Calculated properties

When Ba3Au4Zn2 in C2/m is calculated with r2SCAN meta-GGA, the EFG V$_{zz}$ (Zn) is 7.98 ×10²¹ V/m², the (V$_{xx}$ − V$_{yy}$)/V$_{zz}$ at the Zn site is 0.08, the magnitude of e²qQ/h at the Zn site is 23.6 MHz and the highest nuclear quadrupole resonance frequency of zinc is 7.06 MHz.
When orthorhombic Al$_{2}$Co$_{2}$Y$_{5}$ in #55 is calculated with r2SCAN meta-GGA, the EFG V$_{zz}$ (Co) is -2.35 ×10²¹ V/m², the (V$_{xx}$ − V$_{yy}$)/V$_{zz}$ at the Co site is 0.87, the magnitude of e²qQ/h at the Co site is 23.9 MHz, the highest nuclear quadrupole resonance frequency of cobalt is 4.71 MHz, the EFG V$_{zz}$ (Al) is -1.14 ×10²¹ V/m² and the (V$_{xx}$ − V$_{yy}$)/V$_{zz}$ at the Al site is 0.44.
We ran r2SCAN meta-GGA on orthorhombic GeNiPt$_{6}$ in #69 and found that its EFG V$_{zz}$ (Ni) is 1.76 ×10²¹ V/m², its (V$_{xx}$ − V$_{yy}$)/V$_{zz}$ at the Ni site is 0.64, its magnitude of e²qQ/h at the Ni site is 6.90 MHz, its highest nuclear quadrupole resonance frequency of nickel is 3.68 MHz, its EFG V$_{zz}$ (Ge) is -2.82 ×10²¹ V/m² and its (V$_{xx}$ − V$_{yy}$)/V$_{zz}$ at the Ge site is 0.49.
We ran r2SCAN meta-GGA on La3AgSiSe7 in P63 and found that its EFG V$_{zz}$ (Si) is -0.86 ×10²¹ V/m² and its (V$_{xx}$ − V$_{yy}$)/V$_{zz}$ at the Si site is 0.00.
When triclinic C$_{16}$H$_{18}$Cl$_{2}$N$_{2}$OZn in #2 is calculated with r²SCAN+rVV10, the EFG V$_{zz}$ (Zn) is 5.67 ×10²¹ V/m², the (V$_{xx}$ − V$_{yy}$)/V$_{zz}$ at the Zn site is 0.32, the magnitude of e²qQ/h at the Zn site is 16.7 MHz, the highest nuclear quadrupole resonance frequency of zinc is 4.92 MHz, the EFG V$_{zz}$ (O) is 16.7 ×10²¹ V/m² and the (V$_{xx}$ − V$_{yy}$)/V$_{zz}$ at the O site is 0.58.
When orthorhombic Cd$_{2}$PdSr in #63 is calculated with r2SCAN meta-GGA, the EFG V$_{zz}$ (Sr) is 4.53 ×10²¹ V/m², the (V$_{xx}$ − V$_{yy}$)/V$_{zz}$ at the Sr site is 0.63, the magnitude of e²qQ/h at the Sr site is 33.4 MHz, the highest nuclear quadrupole resonance frequency of strontium is 5.39 MHz, the EFG V$_{zz}$ (Pd) is 7.35 ×10²¹ V/m² and the (V$_{xx}$ − V$_{yy}$)/V$_{zz}$ at the Pd site is 0.37.
When monoclinic CoCuNiO$_{4}$ in #12 is calculated with r²SCAN+U, the EFG V$_{zz}$ (Cu) is 18.3 ×10²¹ V/m², the (V$_{xx}$ − V$_{yy}$)/V$_{zz}$ at the Cu site is 0.50, the magnitude of e²qQ/h at the Cu site is 97.3 MHz, the highest nuclear quadrupole resonance frequency of copper is 50.6 MHz, the EFG V$_{zz}$ (Ni) is -1.48 ×10²¹ V/m² and the (V$_{xx}$ − V$_{yy}$)/V$_{zz}$ at the Ni site is 0.68.
We ran r2SCAN meta-GGA on tetragonal B$_{2}$PTa$_{5}$ in #140 and found that its EFG V$_{zz}$ (B) is 0.66 ×10²¹ V/m², its (V$_{xx}$ − V$_{yy}$)/V$_{zz}$ at the B site is 0.42, its magnitude of e²qQ/h at the B site is 0.646 MHz, its highest nuclear quadrupole resonance frequency of boron is 0.333 MHz, its EFG V$_{zz}$ (P) is 2.93 ×10²¹ V/m² and its (V$_{xx}$ − V$_{yy}$)/V$_{zz}$ at the P site is 0.00.